Crystal & Space group & System & Method & Remark & Computed band gap [eV] \\
\hline
InAlPAs & P3m1 & -1% biaxial strain in the (0001) plane & PBEsol & - & 1.19 \\
MoSeTe & P6$_{3}$mc & +0.5% biaxial strain in the (0001) plane & B3PW91 & - & 1.41 \\
HfSiC$_{2}$ & Cm & +6.75% shear strain between [010] and [100] & r2SCAN & doubtful: the k-points may have missed a band edge, or a crossing of bands & 0.97 \\
calcite-type scandium borate & R$\bar{3}$c & - & r2SCAN & - & 4.89 \\
Al3P2As & C222 & +2.4% biaxial strain in the (001) plane, other dimensions held & HSE06@PBE & - & 2.10 \\
Pb$_{2}$YNbO$_{6}$ (lead yttrium niobium oxide) & Fm$\bar{3}$m & on the lattice of Ba2YNbO6 & r²SCAN0 & - & 4.47 \\
Sn4S3Se5 & Cm & -1.5% biaxial strain in the (010) plane & LDA & doubtful: the gap is so narrow that the bands may be crossed or inverted & 0.06 \\
Ba$_{2}$Zr$_{2}$Co$_{3}$O$_{8}$ (barium zirconium cobalt oxide) & I4/mmm & - & PBE & - & 0.00 \\
Hf$_{3}$Si$_{3}$N$_{8}$ & Imm2 & - & PW91 & - & 1.47 \\
ZrMoP$_{2}$ (zirconium molybdenum phosphide) & Imm2 & +1.5% uniaxial strain along [001] & PBE+rVV10L & - & 0.00 \\
Pt3IrGe2Si2 & Pm & - & LDA (VWN) & - & 0.00 \\
MoTiCN & R3m & - & BLYP & - & 0.00 \\